Simulation summary

An O atom (bonded to 1 Ga and 2 Zn; 2.82 Å from the defect) at an O vacancy (charge +2; the missing O was bonded to 1 Ga and 3 Zn; nearest metals Zn at 2.1 Å, Zn at 2.4 Å, Ga at 2.5 Å, Ga at 2.9 Å and Zn at 3.2 Å) in amorphous In-Ga-Zn-O (In:Ga:Zn = 1:3:6) was studied in LAK on r²SCAN geometries (remark: such values missed their lab check; a learned potential made the glass; the structure isn't a minimum in HSE06; includes a lasting rearrangement of the glass), where its ¹⁷O quadrupolar coupling constant C_Q equals 5.43 MHz. Within RPBE, pseudomorphic Ag on bare θ-TaN(0001), ending in Ta (remark: the same calculation in r2SCAN+rVV10 missed its lab check on wetting) is found to have an energy cost per film atom of growing monolayer 1 from strain-free bulk metal (negative when wetting is favoured) of -0.55 eV, an energy cost per atom of growing monolayer 2 from strain-free bulk metal of -0.14 eV, an energy cost per atom of growing monolayer 3 from strain-free bulk metal of -0.02 eV, a change in surface free energy from the first ML at 0 K, with the metal chemical potential set to the bulk metal of -1.18 J/m2 and an adsorption energy per atom of the first monolayer, free-atom reference (positive = exothermic) of 2.56 eV. An O atom (bonded to 1 In, 1 Ga and 1 Zn; 4.00 Å from the defect) at interstitial H (charge -1; as a hydroxyl; nearest metals Zn at 2.5 Å, In at 2.7 Å, Zn at 2.7 Å, Ga at 3.0 Å and Zn at 3.2 Å) in InGaZnO4 (amorphous, low density, 5.24 g/cm³) was studied in r²SCAN (remark: not checked against measurements; a learned potential made the glass; metals trap two of the electrons, and in HSE06 such forms are almost never as stable as charge +1; includes a lasting rearrangement of the glass; without the cell's charged background, about 0.2 eV higher per unit of positive charge; with the core hole its sign may differ), where its initial-state chemical shift of the O 1s binding energy from its mean in the defect-free film equals -0.66 eV and its initial-state O 1s core-level binding energy shift relative to the same atom in the defect-free structure equals -0.28 eV. Within PBEsol at r²SCAN's lattice, interstitial C next to interstitial C in 4H-SiC (space group P63mc) (4H polytype, charge +2, Cs symmetry, local vibrational mode: the highest of 4, shared by the defect's C and C) is found to have a harmonic frequency of 1800 cm-1. Within HSE06, hcp rhenium (space group P63/mmc, No. 194) (remark: not checked against measurements; the lattice has imaginary phonons at 295 K in one or more functionals) is found to have a ρ₀λ product along a (constant mean free path approximation) of 7.80 ×10⁻¹⁶ Ω m², a product of bulk resistivity and electron mean free path for current along c, with constant mean free path of 4.57 ×10⁻¹⁶ Ω m² and a direction-averaged ρ₀λ product (constant mean free path approximation) of 6.31 ×10⁻¹⁶ Ω m². Within r²SCAN+rVV10, the Ru/o-Hf0.5Zr0.5O2/Ru stack in short circuit ((111)-oriented Pca2_1 film, (0001)-oriented metal) (6 cation planes thick, ordered alloy, hcp Ru strained to fit the film, abrupt single-domain model, polarization counted from cubic fluorite, polarized from bottom to top, with one added O atom just above cation plane 1 from the bottom (by its place in the cubic fluorite), one per 45 Å², neutral cell) (remark: not checked against measurements; the defect is spread over several sites) is found to have a distance from the added O to the nearest Zr (after relaxation) of 2.03 Å, a distance from the added O to the nearest O (after relaxation) of 2.46 Å and a distance from the added O to the nearest Hf (after relaxation) of 2.15 Å. Within LC-ωPBE-D3(BJ)/SMD//B3LYP-D4, Sc–N bond cleavage in Sc(OH)2(H2O)-NHSc(OH)2(H2O) (a cluster model of ScN) by OH⁻ in aqueous solution (microsolvated by 3 additional H2O, c(etchant) = 1 mol/L, bond hydrolysis) (remark: this method missed its lab check; the metal has fewer neighbors than in many solids, so may react far more easily than its film; the metal may hold too few waters; ωB97M-V's barriers on metals are below measured ones; forms with a further bridge, which can be much lower, were left out) is found to have a Gibbs free energy barrier at 25 °C (largest rise from the reactants or any preceding minimum) of 39.9 kJ/mol and a log10 of the per-bond transition state theory rate in s⁻¹ at 25 °C in 1 M etchant of 5.8. The etch step *MoCl2 + *Cl → MoCl3(g) (the Mo is an adatom, and takes Cl from the terrace) on Mo(110) with 0.9 Cl per nm² on its terrace (1.12 nm² cell) was studied in r²SCAN+rVV10 (remark: other bonds change too), where its ZPE correction to the activation energy equals -0.02 eV.